Computed values

r²SCAN predicts that YTh2S (R3m, no. 160) has a calculated density of 8.57 g/cm3, a formation energy ΔE_cp relative to the most competing phases of 177 meV per atom, an atomization energy per atom of 5.69 eV atom⁻¹ and a density of states at the Fermi level of 0.91 per eV per atom.

r²SCAN+rVV10 gives Ca2GaAlSi2 (P3m1) a calculated density of 2.98 g/cm3, a formation energy ΔE_cp relative to the most competing phases of 17 meV per atom, an atomization energy per atom of 3.97 eV atom⁻¹ and a density of states at the Fermi level of 0.30 per eV per atom.

r²SCAN predicts that VAsP (C2/m, no. 12) has a calculated density of 5.80 g/cm3, a formation energy ΔE_cp relative to the most competing phases of 107 meV per atom, an atomization energy per atom of 4.15 eV atom⁻¹ and a density of states at the Fermi level of 0.11 per eV per atom.

r²SCAN predicts that SrTiGe3 (P63/mmc, no. 194) has a calculated density of 5.58 g/cm3, a formation energy ΔE_cp relative to the most competing phases of 76 meV per atom, an atomization energy per atom of 4.16 eV atom⁻¹ and a density of states at the Fermi level of 0.45 per eV per atom.